{"compound": "rhombohedral PbSi7C8", "space_group": "R3m, No. 160", "method": "PBEsol", "remark": "doubtful: the gap is so narrow that the bands may be crossed or inverted", "theoretical minimum direct energy gap [eV]": 0.882}
{"compound": "tetragonal Zn2SrP2", "space_group": "I4/mmm, No. 139", "method": "HSE06", "mass density [g/cc]": 4.603, "average nearest-neighbor distance ⟨dNN⟩ [Å]": 2.638, "lattice parameter a [Å]": 3.945, "c lattice constant [Å]": 12.99, "⟨d⟩ from the Zn site to its 4 NNs [Å]": 2.473}
{"compound": "monoclinic Li5H4F", "space_group": "C2/m, No. 12", "method": "HSE06", "E_f [eV per atom]": -0.96}
{"compound": "monoclinic As3PS6", "space_group": "P21, No. 4", "method": "r2SCAN+D3(BJ)", "E_f [eV per atom]": -0.24}